Crystal  Space group  Case  Method  Remark  Result
LaScCu4(10-10) surface  P6/mmm  7.3-Å-thick slab  HISS  doubtful: it includes the strain energy of another functional's geometry  surface energy 1.2 J/m2
Sb4Te3  R-3m  -  GGA-PBEsol  -  formation energy -0.1 eV/atom
LaScBi2O6  R3  P substituting for O (site 2 of 2), 1 in 24  BLYP  -  net spin moment of the cell 1 μB; largest spin moment on one atom 0.461 μB
In2Al3Sb5  Cm  mercury-for-indium substitution, 1-in-6 replacement  vdW-DF-cx  doubtful: it includes the strain energy of another functional's geometry  substitution energy 0.7 eV
Sc4IrCu2Zn(10-10) surface  R-3m  4.0-Å-thick slab  HSE  doubtful: it includes the strain energy of another functional's geometry  surface energy 1.5 J/m2
TiCu5Au4  C2/m  -  SG4  doubtful: it includes the strain energy of another functional's geometry  energy of mixing from TiAu9 and TiCu9 in the C2/m structure -58.58 meV/atom
Nb2WMo3(010) surface  Cmmm  13.5-Å-thick slab  r2SCAN+SOC  -  surface energy 3.0 J/m2
ZrNbB2  Amm2  neutral antisite niobium on the zirconium sublattice, 28-atom simulation cell  r²SCAN  -  mean outward shift of the defect site's first shell of neighbours -0.029 Å; largest shift of a host atom 0.037 Å